First-principles data

trigonal lithium hexafluoroplumbate(IV) (P-31m, no. 162)
functional: r2SCAN
remark: doubtful: it includes the strain energy of another functional's geometry
heat of formation: -2.7 eV per atom

rhombohedral La2TeH4 (R-3m, no. 166)
functional: HSE06
calculated largest gap near E_F: 2.567 eV
calculated electronic gap between occupied and empty levels: 2.567 eV

orthorhombic Nb2TiVS8 (Cmmm, no. 65)
functional: MS0
density of states N(E) averaged over approximately E_F ± 0.4 eV: 0.564 states/eV per atom

trigonal CoNi2Ga6 (P-3m1, no. 164)
functional: GAM
calculated band gap: 0.0 eV